With DFT-r2SCAN, we obtain for K4Os2O9 (C2) a largest spin magnetic moment in an atom-centered sphere of 0.35 μ_B and a relative energy of the lowest-lying non-altermagnetic spin structure (lowest altermagnet taken as zero) of -1.4 meV per magnetic atom.
With DFT-r2SCAN, we obtain for YMnAl (Imma) a largest spin magnetic moment in an atom-centered sphere of 3.82 μ_B, a mean spin-splitting energy over the uppermost 1 eV of the occupied bands of 0.174 eV, an average spin splitting in the lowest 1 eV of unoccupied states of 0.17 eV, a max. current spin polarization P_max of 58 % and a relative energy of the lowest-lying non-altermagnetic spin structure (lowest altermagnet taken as zero) of 34 meV per magnetic atom.
With r2SCAN+rVV10, we obtain for Tl3Bi2NpS6 (C2/m) a largest spin magnetic moment in an atom-centered sphere of 3.65 μ_B.
Calculations on Mn2CuAu9 (P4/mmm) with DFT-r2SCAN yield a largest spin magnetic moment in an atom-centered sphere of 4.39 μ_B.
With DFT-r2SCAN, we obtain for Y4ZnAl (P4/mmm) a largest spin magnetic moment in an atom-centered sphere of 0.15 μ_B.
With DFT-r2SCAN, we obtain for MoCr3Rh4 (I4/mmm) a largest spin magnetic moment in an atom-centered sphere of 2.94 μ_B.
With r2SCAN+U, we obtain for CaW2O6 (P1) a largest spin magnetic moment in an atom-centered sphere of 0.72 μ_B.
Calculations on Cr5Rh6Si (Immm) with DFT-r2SCAN yield a largest spin magnetic moment in an atom-centered sphere of 2.92 μ_B.
Calculations on Hf4FeNiP2 (Pm) with DFT-r2SCAN yield a largest spin magnetic moment in an atom-centered sphere of 1.84 μ_B.
With DFT-r2SCAN, we obtain for TaCo2Au (P4/mmm) a largest spin magnetic moment in an atom-centered sphere of 1.39 μ_B.
Calculations on FeNiSi2 (Cm) with DFT-r2SCAN yield a largest spin magnetic moment in an atom-centered sphere of 0.76 μ_B.
Calculations on Ru2PdPt9 (P4/mmm) with DFT-r2SCAN yield a largest spin magnetic moment in an atom-centered sphere of 1.92 μ_B.
Calculations on cobaltaustinite (CaCo(AsO4)(OH)) with r2SCAN+U yield a largest spin magnetic moment in an atom-centered sphere of 2.56 μ_B, a mean spin-splitting energy over the uppermost 1 eV of the occupied bands of 0.008 eV, an average spin splitting in the lowest 1 eV of unoccupied states of 0.007 eV and a relative energy of the lowest-lying non-altermagnetic spin structure (lowest altermagnet taken as zero) of 1.1 meV per magnetic atom.
With r2SCAN+rVV10, we obtain for ZnMnTe2 (R3m) a largest spin magnetic moment in an atom-centered sphere of 4.31 μ_B.
With DFT-r2SCAN, we obtain for Rh2PdPt3 (P4/mmm) a largest spin magnetic moment in an atom-centered sphere of 0.72 μ_B.
In the lab, CrCl2 (Pnnm) shows an ordered moment of 3.68 μB (for Cr, 4.2 K). With r2SCAN+U, we obtain for chromium dichloride (CrCl2) (Pnnm) a largest spin magnetic moment in an atom-centered sphere of 3.44 μ_B and a relative energy of the lowest-lying non-altermagnetic spin structure (lowest altermagnet taken as zero) of -8.6 meV per magnetic atom.